DFT results

intermetallic Pt6AgSn (P4/mmm) was studied in r²SCAN, where its average QTAIM atomic volume of Pt equals 16.8 Å^3, its average QTAIM atomic volume of Ag equals 13.6 Å^3 and its average QTAIM atomic volume of Sn equals 13.1 Å^3. Within r²SCAN shifted to the HSE06 gap, Tl2PbRh2O6 (C2/m) is found to have a RI at 589 nm (close to the ab-plane normal) of 2.96, an index of refraction along b at a wavelength of 589 nm of 3.98 and a n(589 nm) at 5° from the a axis of 4.67.